baddeleyite-type HfO₂, complex of Al on the Hf site and Cu in an interstitial position, charge -1, spin 1/2, about C1 symmetry, nucleus: Hf with 7 O at 2.04 to 2.27 Å, 4.53 Å from the atom with the most spin
functional: hybrid DFT (HSE06)
remark: hardly checked against measurements for such a metal; this charge is never the stable one; the orbital term is left out, and may be large; the isotropic part lacks core polarization
¹⁷⁷Hf Fermi contact hyperfine interaction: 35.5 MHz
¹⁷⁷Hf dipolar HFC A_dip (A∥ = A_iso + 2A_dip): 0.97 MHz